Computed values

Q: What does GGA-PBEsol give for Zr3Pt3GeSi2 (space group Imm2)?
A: The reciprocal of the direction-averaged inverse hole effective mass is 0.457 m_0, the polycrystalline shear modulus in the Voigt-Reuss-Hill approximation is 66.85 GPa, the VRH-averaged elastic modulus E is 176.7 GPa, the largest normal-mode wavenumber at the simulation cell's Brillouin-zone center is 316.1 cm-1, the ν_VRH is 0.321 and the longitudinal sound velocity v_l (polycrystalline) is 5.123 km s⁻¹.

Q: What does WC give for tetragonal perovskite lead titanate (+1.5% uniaxial strain along [110], other dimensions held) (remark: doubtful: it relaxed to a cell whose proportions differ from the given one's by over 8%)?
A: The E(ε) − E(0) is 2.492 meV per atom and the longitudinal stress in uniaxial tension (+) or compression (−) is 4.256 GPa.

Task: estimate the GGA-PBEsol result for FrCs5H2F4 (space group C2/m, #12).
Answer: longitudinal sound velocity v_l (polycrystalline) 2.552 km s⁻¹, transverse sound velocity v_t of the polycrystalline aggregate 1.402 km s⁻¹ and Θ_D (elastic) 153.4 K

Q: What does GGA-PBEsol give for LiYSe2 (space group I41/amd, #141)?
A: The E_f is -1.71 eV/atom.